Calculations on hexagonal InPdSm [P-62m] with DFT-r2SCAN yield a superconducting energy gap in the absence of 4f moments of 1.4 meV, a spread in the superconducting gap Δ (no 4f moments) of 40 %, a λL (no 4f moments) of 81 nm, a ξ (no 4f moments) of 21 nm, a phonon-enhanced Sommerfeld coefficient of 19 mJ/(K² mol of formula units) and a N(EF) for both spins of 1.29 per eV per atom.

With DFT-r2SCAN, we obtain for HoNiAl [P-62m] a superconducting energy gap in the absence of 4f moments of 0.28 meV, a spread in the superconducting gap Δ (no 4f moments) of 31 %, a λL (no 4f moments) of 60 nm, a ξ (no 4f moments) of 180 nm, a phonon-enhanced Sommerfeld coefficient of 8.8 mJ/(K² mol of formula units) and a N(EF) for both spins of 0.79 per eV per atom.

With DFT-r2SCAN, we obtain for orthorhombic SnPdTb [Pnma] a superconducting energy gap in the absence of 4f moments of 0.076 meV, a λL (no 4f moments) of 64 nm, a ξ (no 4f moments) of 970 nm, a phonon-enhanced Sommerfeld coefficient of 4.6 mJ/(K² mol of formula units), a N(EF) for both spins of 0.44 per eV per atom and an intraband plasma frequency Ωp of 3.8 eV.

With DFT-r2SCAN, we obtain for orthorhombic RhSmGe [Pnma] a superconducting energy gap in the absence of 4f moments of 0.20 meV, a spread in the superconducting gap Δ (no 4f moments) of 48 %, a λL (no 4f moments) of 81 nm, a ξ (no 4f moments) of 260 nm, a phonon-enhanced Sommerfeld coefficient of 5.3 mJ/(K² mol of formula units) and a N(EF) for both spins of 0.48 per eV per atom.

Calculations on orthorhombic CoTbSi₂ [Cmcm] with DFT-r2SCAN yield a superconducting energy gap in the absence of 4f moments of 0.17 meV, a spread in the superconducting gap Δ (no 4f moments) of 54 %, a λL (no 4f moments) of 51 nm, a ξ (no 4f moments) of 470 nm, a phonon-enhanced Sommerfeld coefficient of 5.9 mJ/(K² mol of formula units) and a N(EF) for both spins of 0.42 per eV per atom.

With DFT-r2SCAN, we obtain for orthorhombic AlNi₂Tb₂ [Immm] a superconducting energy gap in the absence of 4f moments of 0.025 meV, a λL (no 4f moments) of 59 nm, a ξ (no 4f moments) of 2700 nm, a phonon-enhanced Sommerfeld coefficient of 9.1 mJ/(K² mol of formula units), a N(EF) for both spins of 0.56 per eV per atom and an intraband plasma frequency Ωp of 3.9 eV.

Calculations on orthorhombic Zn₂Sm [Imma] with DFT-r2SCAN yield a superconducting energy gap in the absence of 4f moments of 0.46 meV, a spread in the superconducting gap Δ (no 4f moments) of 33 %, a λL (no 4f moments) of 66 nm, a ξ (no 4f moments) of 110 nm, a phonon-enhanced Sommerfeld coefficient of 9.3 mJ/(K² mol of formula units) and a N(EF) for both spins of 0.78 per eV per atom.

With DFT-r2SCAN, we obtain for cubic GaNd₃ [Pm-3m] a superconducting energy gap in the absence of 4f moments of 2.5 meV, a spread in the superconducting gap Δ (no 4f moments) of 20 %, a λL (no 4f moments) of 83 nm, a ξ (no 4f moments) of 11 nm, a phonon-enhanced Sommerfeld coefficient of 38 mJ/(K² mol of formula units) and a N(EF) for both spins of 1.36 per eV per atom.

Calculations on cubic Rh₇Tb₄Sb₆ [Im-3m] with DFT-r2SCAN yield a superconducting energy gap in the absence of 4f moments of 0.097 meV, a λL (no 4f moments) of 93 nm, a ξ (no 4f moments) of 480 nm, a phonon-enhanced Sommerfeld coefficient of 27 mJ/(K² mol of formula units), a N(EF) for both spins of 0.47 per eV per atom and an intraband plasma frequency Ωp of 2.6 eV.

Calculations on orthorhombic RhNdSi₂ [Cmcm] with DFT-r2SCAN yield a superconducting energy gap in the absence of 4f moments of 0.60 meV, a spread in the superconducting gap Δ (no 4f moments) of 30 %, a λL (no 4f moments) of 52 nm, a ξ (no 4f moments) of 130 nm, a phonon-enhanced Sommerfeld coefficient of 6.6 mJ/(K² mol of formula units) and a N(EF) for both spins of 0.42 per eV per atom.

With DFT-r2SCAN, we obtain for hexagonal InNiEr [P-62m] a superconducting energy gap in the absence of 4f moments of 0.19 meV, a spread in the superconducting gap Δ (no 4f moments) of 51 %, a λL (no 4f moments) of 64 nm, a ξ (no 4f moments) of 260 nm, a phonon-enhanced Sommerfeld coefficient of 9.0 mJ/(K² mol of formula units) and a N(EF) for both spins of 0.82 per eV per atom.

Calculations on TbOsGa3 [Pm-3m] with DFT-r2SCAN yield a superconducting energy gap in the absence of 4f moments of 0.17 meV, a spread in the superconducting gap Δ (no 4f moments) of 63 %, a λL (no 4f moments) of 68 nm, a ξ (no 4f moments) of 360 nm, a phonon-enhanced Sommerfeld coefficient of 7.4 mJ/(K² mol of formula units) and a N(EF) for both spins of 0.41 per eV per atom.

With DFT-r2SCAN, we obtain for Heusler InAu₂Ho a superconducting energy gap in the absence of 4f moments of 0.23 meV, a spread in the superconducting gap Δ (no 4f moments) of 41 %, a λL (no 4f moments) of 39 nm, a ξ (no 4f moments) of 510 nm, a phonon-enhanced Sommerfeld coefficient of 6.0 mJ/(K² mol of formula units) and a N(EF) for both spins of 0.38 per eV per atom.

With DFT-PBEsol, we obtain for orthorhombic Re₄NdSi₂ [Pnnm] a superconducting energy gap in the absence of 4f moments of 0.12 meV, a λL (no 4f moments) of 90 nm, a ξ (no 4f moments) of 380 nm, a phonon-enhanced Sommerfeld coefficient of 11 mJ/(K² mol of formula units), a N(EF) for both spins of 0.45 per eV per atom and an intraband plasma frequency Ωp of 2.7 eV.

Calculations on orthorhombic Zn₃Pr [Pnma] with DFT-r2SCAN yield a superconducting energy gap in the absence of 4f moments of 0.68 meV, a spread in the superconducting gap Δ (no 4f moments) of 14 %, a λL (no 4f moments) of 82 nm, a ξ (no 4f moments) of 59 nm, a phonon-enhanced Sommerfeld coefficient of 11 mJ/(K² mol of formula units) and a N(EF) for both spins of 0.65 per eV per atom.

Calculations on tetragonal Pd₂SmGe₂ [I4/mmm] with DFT-r2SCAN yield a superconducting energy gap in the absence of 4f moments of 0.13 meV, a λL (no 4f moments) of 44 nm, a ξ (no 4f moments) of 730 nm, a phonon-enhanced Sommerfeld coefficient of 7.8 mJ/(K² mol of formula units), a N(EF) for both spins of 0.44 per eV per atom and an intraband plasma frequency Ωp of 5.5 eV.

Calculations on tetragonal Ni₂Dy₅Sb [I4/mcm] with DFT-r2SCAN yield a superconducting energy gap in the absence of 4f moments of 0.28 meV, a spread in the superconducting gap Δ (no 4f moments) of 52 %, a λL (no 4f moments) of 120 nm, a ξ (no 4f moments) of 99 nm, a phonon-enhanced Sommerfeld coefficient of 25 mJ/(K² mol of formula units) and a N(EF) for both spins of 0.76 per eV per atom.

Calculations on orthorhombic NiHo₂Ge₆ [Amm2] with DFT-r2SCAN yield a superconducting energy gap in the absence of 4f moments of 0.13 meV, a spread in the superconducting gap Δ (no 4f moments) of 130 %, a λL (no 4f moments) of 59 nm, a ξ (no 4f moments) of 840 nm, a phonon-enhanced Sommerfeld coefficient of 6.6 mJ/(K² mol of formula units) and a N(EF) for both spins of 0.21 per eV per atom.

With DFT-r2SCAN, we obtain for PrNiGa [Pnma] a superconducting energy gap in the absence of 4f moments of 0.21 meV, a spread in the superconducting gap Δ (no 4f moments) of 41 %, a λL (no 4f moments) of 88 nm, a ξ (no 4f moments) of 190 nm, a phonon-enhanced Sommerfeld coefficient of 6.6 mJ/(K² mol of formula units) and a N(EF) for both spins of 0.60 per eV per atom.

With DFT-r2SCAN, we obtain for orthorhombic SnZn₅Nd₂ [Cmcm] a superconducting energy gap in the absence of 4f moments of 0.044 meV, a λL (no 4f moments) of 78 nm, a ξ (no 4f moments) of 1400 nm, a phonon-enhanced Sommerfeld coefficient of 11 mJ/(K² mol of formula units), a N(EF) for both spins of 0.40 per eV per atom and an intraband plasma frequency Ωp of 3.0 eV.

Calculations on tetragonal CuNdSb₂ [P4/nmm] with DFT-r2SCAN yield a superconducting energy gap in the absence of 4f moments of 0.042 meV, a λL (no 4f moments) of 47 nm, a ξ (no 4f moments) of 2900 nm, a phonon-enhanced Sommerfeld coefficient of 4.3 mJ/(K² mol of formula units), a N(EF) for both spins of 0.32 per eV per atom and an intraband plasma frequency Ωp of 5.0 eV.

With DFT-r2SCAN, we obtain for orthorhombic Ga₂NiPr [Cmmm] a superconducting energy gap in the absence of 4f moments of 0.38 meV, a spread in the superconducting gap Δ (no 4f moments) of 91 %, a λL (no 4f moments) of 57 nm, a ξ (no 4f moments) of 170 nm, a phonon-enhanced Sommerfeld coefficient of 9.2 mJ/(K² mol of formula units) and a N(EF) for both spins of 0.59 per eV per atom.

With DFT-r2SCAN, we obtain for tetragonal IrNdSi₃ [I4mm] a superconducting energy gap in the absence of 4f moments of 0.11 meV, a λL (no 4f moments) of 58 nm, a ξ (no 4f moments) of 870 nm, a phonon-enhanced Sommerfeld coefficient of 4.7 mJ/(K² mol of formula units), a N(EF) for both spins of 0.27 per eV per atom and an intraband plasma frequency Ωp of 4.1 eV.

Calculations on orthorhombic NiTmGe₃ [Cmmm] with DFT-r2SCAN yield a superconducting energy gap in the absence of 4f moments of 0.14 meV, a spread in the superconducting gap Δ (no 4f moments) of 100 %, a λL (no 4f moments) of 57 nm, a ξ (no 4f moments) of 730 nm, a phonon-enhanced Sommerfeld coefficient of 4.2 mJ/(K² mol of formula units) and a N(EF) for both spins of 0.24 per eV per atom.

With DFT-r2SCAN, we obtain for orthorhombic SnNiNd [Pnma] a superconducting energy gap in the absence of 4f moments of 0.17 meV, a spread in the superconducting gap Δ (no 4f moments) of 29 %, a λL (no 4f moments) of 86 nm, a ξ (no 4f moments) of 230 nm, a phonon-enhanced Sommerfeld coefficient of 8.9 mJ/(K² mol of formula units) and a N(EF) for both spins of 0.82 per eV per atom.

Calculations on tetragonal SmB₂C₂ [P4/mbm] with DFT-r2SCAN yield a superconducting energy gap in the absence of 4f moments of 0.24 meV, a spread in the superconducting gap Δ (no 4f moments) of 34 %, a λL (no 4f moments) of 46 nm, a ξ (no 4f moments) of 470 nm, a phonon-enhanced Sommerfeld coefficient of 3.2 mJ/(K² mol of formula units) and a N(EF) for both spins of 0.18 per eV per atom.

Calculations on orthorhombic NiSmSi₂ [Cmcm] with DFT-r2SCAN yield a superconducting energy gap in the absence of 4f moments of 0.044 meV, a λL (no 4f moments) of 49 nm, a ξ (no 4f moments) of 2100 nm, a phonon-enhanced Sommerfeld coefficient of 5.0 mJ/(K² mol of formula units), a N(EF) for both spins of 0.38 per eV per atom and an intraband plasma frequency Ωp of 4.7 eV.